Simulation summary

- amorphous GeS2, one HCl molecule: rev-vdW-DF2 on r2SCAN+rVV10 geometries (remark: not checked against measurements; a learned potential made the glass; for the intact gas, which may also react with the glass) solution energy at the most stable site (relative to the free gas, negative if bound, median of 5 cells) -0.45 eV
- gaseous VH(NHMe)3, name: hydridotris(methylamido)vanadium: ωB97M-V without VV10//ωB97X-D3(BJ) (remark: not checked against measurements) average static electronic dipole polarizability 16.5 Å^3
- Mg_Ga defect near the Al2O3-on-GaN(0001) interface, 0.6 Å into the GaN from interface 1, the Ga face, (0001), of GaN against Al2O3: TASK (remark: one site in one model; one charge is only metastable; the same calculation in HSE06 missed its lab check) 0/-1 CTL relative to the GaN VBM -0.02 eV
- the aqueous cleavage of the Ga-P bond of Ga(OH)2(H2O)-PH2 (a cluster model of GaP) by H3PO4, no further explicit waters, etchant at 1 mol/L, a path on which the metal first binds the new group: ωB97M-V/SMD//B3LYP-D4 (remark: this method missed its lab check; no saddle was found, so a constrained structure stands in for it; includes the metal's uptake of water; the metal may hold too few waters) electronic energy of TS3 (Ga-P bond cleavage) relative to the separated reactants -70.4 kJ mol⁻¹
- a free-standing (001) film of 6 cation layers cut from polar orthorhombic (Pca21) ZrO2, polar axis c, 1×2 cell, with 2 × (OH⁻ added on the positive face and H⁺ added on the negative face), doped with 2 Gd for Zr and 1 O vacancy per 53 Å² cell, dopants in the outermost cation layer at the polarization's positive face: r2SCAN+rVV10 (remark: not checked against measurements; includes a lasting rearrangement of the host; sensitive to the arrangement of H; the k-mesh can miss a band edge; 4f levels left out) ionization energy at the positive polar face 6.54 eV, ionisation potential at the negatively polarised face 5.53 eV, E_vac − E_CBM at the positive polar face 2.72 eV, electron affinity of the negative polar surface 1.70 eV, computed Eg (counting any surface states) 3.83 eV
- elementary step ScCl3(ads) + H(ads) → ScCl2(ads) + HCl(ads) on ScSi(010) (Sc/Si termination, axes c < a < b): harmonic transition-state theory on optB88-vdW//rev-vdW-DF2 (remark: the same calculation in rev-vdW-DF2 missed its lab check on barriers; freeing the products takes more than this barrier; the path's real top is probably higher; only an estimate, as no saddle converged; a reactant or product has no intact minimum) lg(kf/s⁻¹) at 200 °C, site-normalised, unit coverages -20.0, lg(kf/s⁻¹) at 300 °C, site-normalised, unit coverages -13.9, lg(kf/s⁻¹) at 400 °C, site-normalised, unit coverages -9.6
- gallium arsenide (GaAs) in F-43m, cubic, ordered alloy with Si on 1 of 8 Ga sites, neutral Ga7SiAs8 cell of symmetry F-43m, in shear on (111) along [11-2], other stresses relaxed: DFT (PBEsol) Cauchy shear stress τ under 1.4% shear deformation 0.26 GPa, Cauchy shear stress τ under 3.5% shear deformation 0.58 GPa, Cauchy shear stress τ under 7% shear deformation 1.06 GPa, Cauchy shear stress τ under 10.5% shear deformation 1.62 GPa, Cauchy shear stress τ under 14% shear deformation 2.16 GPa, Cauchy shear stress τ under 17.5% shear deformation 2.71 GPa
- uncoated rutile-phase TiO2(110), ordered monolayer of the sulfonic acid C8H18O3S (R-SO3H → RSO3* + H*, R = octyl, H* on a surface anion), 5.23 molecules per nm², 2 per cell: BEEF-vdW on rev-vdW-DF2 geometries (remark: this kind of calculation missed its lab check; sensitive to the slab's thickness; such changes were mostly too negative; not every molecule is bonded to the surface; protons moved, so the layer isn't quite the equation's product) ΔWF upon coating (vacuum-level offset, band bending not included) -0.86 eV
- a single Mg adatom at an A step (with a square microfacet) of Ru(0001): r2SCAN+rVV10 (remark: this method missed its lab check on metal adatoms; the slab's magnetism may be an artefact) E_ads(step foot) relative to the gas-phase atom (negative = exothermic) -3.399 eV
- amorphous phase of In-Ga-Zn-O with 3:2:1 cation stoichiometry, O atom (bonded to 2 In and 1 Ga; 3.49 Å from the defect) at an O vacancy (charge +2; the missing O was bonded to 1 In, 2 Ga and 1 Zn; nearest metals In at 2.3 Å, Ga at 2.3 Å, Ga at 2.4 Å, Zn at 2.9 Å and Ga at 3.0 Å): LAK on r2SCAN geometries (remark: such values missed their lab check; a learned potential made the glass) C_Q (e²qQ/h) of ¹⁷O 4.45 MHz
- reaction Zr(CH3O)(MeCp)2(CH3)* + H* → Zr(MeCp)2(CH3)* + CH3OH* on Si-terminated ZrSi2(021) (axes c < a < b): RPBE//rev-vdW-DF2 (remark: this method puts whole depositions too far uphill) reaction energy at infinite separation of the adsorbed species 1.43 eV
- niobium phosphide (NbP) in I4_1md, tetragonal, free-standing 0.66 nm thick (112) film, 6 atomic layers, unlike faces with the top one Nb-terminated, with 3.4 F atoms/nm² adsorbed in an ordered layer on the top face: PBEsol on rescaled r2SCAN geometries (remark: this method missed its lab check on elements' work functions) (Φ_top + Φ_bottom)/2 4.52 eV
- amorphous phase of La2Hf2O7, reaction Hf-O + H2O → Hf-OH + H-O of one molecule with one Hf-O bond, at one 2.03 Å bond picked for a low transition state, with the attacked Hf bonded to 6 O, and the leaving O to 1 Hf and 3 La at angles of 87°, 95° and 96° to the bond: r2SCAN+rVV10 (remark: this method missed its lab check on reaction energies; a learned potential made the glass; other bonds change too; the search is unsure in glasses with a metal; the molecule falls apart with no barrier; the attacked bond doesn't fully break; the energy may include a settling of the glass) Gibbs free energy of reaction at 25 °C with each gas at 1 bar -0.05 eV, Gibbs free energy of reaction at 400 °C with each gas at 1 bar 0.58 eV, Gibbs free energy of reaction at 900 °C with each gas at 1 bar 1.38 eV
- monoclinic HfO2 in P21/c, Ca on Hf's site next to interstitial Cu, charge 0, spin 1/2, about C1 symmetry, nucleus: Cu with 4 O at 1.90 to 1.94 Å, 1 Ca at 2.52 Å and 1 Hf at 2.58 Å, part of the defect and with the most spin: HSE06 hybrid DFT (remark: not checked against measurements) ⁶³Cu quadrupole coupling constant CQ 23.1 MHz, EFG asymmetry (Vxx − Vyy)/Vzz 0.21
- InAs in F-43m, in uniaxial strain normal to (100), lateral lattice held: DFT (PBEsol) (remark: not checked against measurements) theoretical strength in uniaxial strain, taken at the first true-stress peak 14.3 GPa, ε_eng at peak tensile stress 39 %
- otherwise clean Ge(001)-(2×1) surface, reaction AlCl2* → AlCl* + Cl* (decomposition of an adsorbed fragment; the group's Cl moves to a surface Ge atom that is bonded to its site, and its Al atom bonds to a surface Ge atom that is two bonds from its site) at neighbouring atoms of two dimers in one row (Ge-AlCl2 and Ge-Cl), 2.56 nm² cell: transition-state theory on RPBE//r2SCAN+rVV10 (remark: r2SCAN+rVV10 missed its lab check on barriers; a higher saddle may lie on the way; a state with two lone dangling bonds may have a lower, spin-polarized form; the surface rearranged as it relaxed) log₁₀ of the first-order rate constant for barrier crossing at 300 °C, in s⁻¹ 1.2, log₁₀ of the first-order rate constant for barrier crossing at 400 °C, in s⁻¹ 2.9, log₁₀ of the first-order rate constant for barrier crossing at 500 °C, in s⁻¹ 4.1
- rock-salt MgO, Ga(Mg)-Na(Mg), charge -1, spin 1/2, about C2v symmetry, nucleus: Mg with 6 O at 2.03 to 2.12 Å, 4.31 Å from the atom with the most spin, mean of 2 alike: DD-PBE0 on HSE06 geometries (remark: this charge is never the stable one; the isotropic part lacks core polarization) ²⁵Mg isotropic hyperfine coupling constant -6.74 MHz, axial component b of the ²⁵Mg hyperfine tensor (A∥ = A_iso + 2b) -0.34 MHz
- near-interfacial Ge_i defect in a heterostructure of HfO2/SiO2 on Si0.75Ge0.25(001) epitaxially strained to Si, 0.9 Å into the Si0.75Ge0.25 from interface 4, the lower (001) face of Si0.75Ge0.25 against SiO2, bonded to 3 O at charge +2, bonded to 2 Si at charge -1: HSE06 hybrid DFT (remark: one site in one model; this method missed its lab check) U_eff (q = 0) 1.88 eV
- ordered Hf0.5Zr0.5O2 in Cmmm, orthorhombic, K(Hf), in the growth that favours it most, with chemical potentials relative to the elements of -2.19 eV for K and -9.21 eV for Hf: r2SCAN with HSE06 band edges + a polaron self-interaction correction (remark: the host itself is unstable; the chemical potentials are unsure; not checked against measurements) formation energy at the VBM for charge state -2 8.43 eV
- C in Fd-3m, Si on C's site next to interstitial C, charge +1, C1 but nearly Cs symmetry, local vibrational mode: the highest of 3, mainly a stretch of C-C: r2SCAN meta-GGA fractional contribution of the defect's carbon atom to the kinetic energy of the mode 0.50, squared amplitude of the mode's normalized mass-weighted eigenvector on one C atom 1.30 Å from the defect's C 0.43, squared amplitude of the mode's normalized mass-weighted eigenvector on one C atom 1.36 Å from the defect's C 0.04, vibration angle of the defect's C atom from a ⟨100⟩ direction 27 degrees
- Ni_i in amorphous GeSe, charge -1, Fermi level at mid-gap, mean over cells' lowest sites: PBEsol on r2SCAN geometries (remark: not checked against measurements; a learned potential made the glass) dissolution energy relative to bulk Ni -0.29 eV, solution energy relative to a free Ni atom -5.75 eV
- amorphous Al2O3 with 7.2 OH per nm², C atom (bonded to 3 H and C; 5.2 Å above the adsorbate-free surface's top heavy atom; one of 3 alike) of intact adsorbed Hf(NEtMe)4, coverage 0.45 per nm²: r2SCAN ΔSCF on r2SCAN+rVV10 geometries (remark: its lab check passed, but had no case like this; one small patch, and a learned potential made the glass; the surface is metastable, as it has a lower form; at best metastable, as a reacted form is lower) EB(C 1s) (adsorbate-free surface E_vac = 0, calibrated to one experimental line) 290.11 eV
- reaction iPr-amd* → CH3CH(CH3)NCCH3* + CH3CH(CH3)N* on Al/Cu-terminated η2-CuAl(001) (axes b < c < a), iPr-amd: N,N'-diisopropylacetamidinate: rev-vdW-DF2 breaking C-N bond distance at the TS 1.95 Å, imaginary frequency of the transition state (magnitude, rigid slab) 278 cm^-1, Q_ads^TS (Bader, net) -1.99 e, zero-point energy correction to the forward activation energy -0.11 eV
- formation of Al(CH3CH(CH2)CH3)2Cl* and NiCl* from Al(CH3CH(CH2)CH3)2* and NiCl2* on the Al termination of NiAl(100): harmonic transition-state theory on optB88-vdW//rev-vdW-DF2 (remark: the same calculation in rev-vdW-DF2 missed its lab check on barriers) lg(kf/s⁻¹) at 200 °C, site-normalised, unit coverages 6.9, lg(kf/s⁻¹) at 300 °C, site-normalised, unit coverages 7.9, lg(kf/s⁻¹) at 400 °C, site-normalised, unit coverages 8.7, log10 of the site-normalized backward rate constant in s⁻¹ at unit coverages, 300 °C 7.4